First-principles data

Q: What does r2SCAN give for Sr4In3Sn (Pmm2)?
A: The bulk modulus is 31 GPa.

Task: estimate the r2SCAN result for tetragonal CuLaPtSn2 (P4/nmm).
Answer: resistivity times mean free path along worst axis 24.1 ×10⁻¹⁶ Ω m²

Task: estimate the r2SCAN+rVV10 result for trigonal AlCdCl6Cs (P312).
Answer: hole mass (in the ab plane) 5.8 m_e and hole mass (along c) 35 m_e

Task: estimate the r2SCAN shifted to the HSE06 gap result for rhombohedral CeK2O12Te3 (R-3m).
Answer: onset of direct absorption at 1 per μm 3.76 eV, computed onset above band gap 0.31 eV, onset of direct absorption at 10 per μm 4.38 eV, direct absorption at 589 nm 0.00 per μm and efficiency of an ideal solar cell 0.5 μm thick by direct absorption 0.6 %